Computed values

## Rb2FeBr4 (No. 139)
DFT-PBEsol results
remark: not the ground state
formation energy: -1.3 eV per atom

## Cd2Zn4Se4STe (No. 1)
AM05 results
remark: doubtful: it includes the strain energy of another functional's geometry
formation energy: -0.6 eV per atom

## CaThIBr5 (No. 1)
PET-MAD-S 1.6+D3(BJ) (machine-learned potential) results
formation energy: -2.2 eV per atom

## Ba2Ag6SnPb (No. 38)
DFT-PBEsol results
formation energy: -0.2 eV per atom

## GaAl2BN4 (No. 82)
TM results
formation energy: -1.0 eV per atom

## Nb3CN2 (No. 38)
PET-OMat-S (machine-learned potential) results
formation energy: -0.8 eV per atom

## Y2CuAl3 (No. 8)
rVV10 results
remark: doubtful: it includes the strain energy of another functional's geometry
formation energy: -0.5 eV per atom

## Cs4Mg2SnSi (No. 38)
DFT-HSE06 results
formation energy: -0.1 eV per atom

## Cu2In2Te3S (No. 5)
DFT-PBEsol results
formation energy: -0.3 eV per atom

## Pt3SSe3Te2 (P3m1)
DFT-r2SCAN results
remark: doubtful: it includes the strain energy of another functional's geometry
formation energy: -0.4 eV per atom

## La3AuCu2 (No. 123)
r²SCAN+D3(BJ)-ATM results
formation energy: -0.3 eV per atom

## Mg3Hf2TiZr3Pd3 (Cmm2)
DFT-PBEsol results
remark: doubtful: it relaxed to a cell whose proportions differ from the given one's by over 8%
formation energy: -0.4 eV per atom

## half-Heusler MgPtSb (No. 216)
DFT-HSE06 results
formation energy: -0.8 eV per atom

## Rb3YCl6 (No. 148)
DFT (LDA) results
formation energy: -2.5 eV per atom

## stannite Zn2CuInS4 (I-42m)
PET-OMat-S (machine-learned potential) results
formation energy: -0.7 eV per atom

## Si2GeC (No. 8)
DFT-HSE06 results
formation energy: 0.3 eV per atom

## Fe3Al2Pb (P-6m2)
MACE-MPA-0 (machine-learned potential) results
formation energy: 0.1 eV per atom

## LiPbBi (No. 129)
PET-OMAD-S+D3(BJ) (machine-learned potential) results
formation energy: -0.3 eV per atom

## PtAl7 (Fmmm)
DFT-HSE06 results
remark: doubtful: it includes the strain energy of another functional's geometry
formation energy: -0.3 eV per atom

## Hf4ZrS6Se4 (No. 156)
r²SCAN+D3(BJ)-ATM results
formation energy: -1.8 eV per atom

## Ta4NbVC3 (No. 156)
MACE-MPA-0 (machine-learned potential) results
formation energy: -0.6 eV per atom

## Y3AlN4 (R3m)
BLYP results
formation energy: -1.4 eV per atom

## CuReO4 (I-4)
DFT-PBEsol results
formation energy: -1.3 eV per atom

## MgZrAuAg (F-43m)
DFT-r2SCAN results
formation energy: -0.4 eV per atom